Compound & Symmetry & System & Theory & Remark & Volume [Å³ per atom] \\
\hline
Li2Ba7Sn2P12O40 & P-1 & - & MACE-MPA-0 (machine-learned potential) & - & 15 \\
orthorhombic YGeNO$_2$ & #24 & - & HSE06 & - & 11 \\
tetragonal Hg$_2$PoTe & #123 & ε_[110] = +2%, uniaxial & LDA & - & 28 \\
monoclinic CoI$_3$ & #12 & ε_[010] = -0.8%, uniaxial & LDA & - & 27 \\
tetragonal Ir$_4$Au$_5$ & #139 & - & r2SCAN & - & 16 \\
monoclinic NaIn$_2$Br$_3$ & #12 & C2 site ordering, fraction of unlike pairs = 50% & PBEsol & doubtful: it relaxed to a cell whose proportions differ from the given one's by over 8% & 31 \\
rhombohedral Ga$_2$Al$_5$P$_7$ & #160 & ε_[11-20] = -1%, uniaxial & SevenNet-l3i5+D3(BJ) (machine-learned potential) & - & 20 \\
monoclinic AgSnBi$_2$Te$_4$ & #10 & under 4 GPa & PET-MAD-S 1.6 (machine-learned potential) & - & 29 \\
tetragonal Zr$_8$Mo & #139 & - & GAM & - & 23 \\
CuZnGaSe3 & Cm & Cm order with 57% unlike pairs & PET-OMat-S (machine-learned potential) & - & 23 \\
TiNbW₂Al₁₂ & Pmmm, No. 47 & uniaxial strain ε = +1.5% along [100] & HSE06 & - & 15 \\
monoclinic V$_{10}$Ru & #12 & - & PBEsol & - & 13 \\
rhombohedral KLiTlAs & #160 & - & LDA & - & 26 \\
tetragonal CdTiPt$_6$ & #123 & - & PET-OMat-S (machine-learned potential) & - & 16 \\
hexagonal MgNi$_2$Al & #194 & - & LDA & - & 13 \\
KCdInCl6 & P312 & - & PBEsol & - & 29 \\